According to DFT-r2SCAN, CaAlZr6N8 (No. 156) has a difference in reflectivity between polarization directions at a wavelength of 800 nm of 2 points.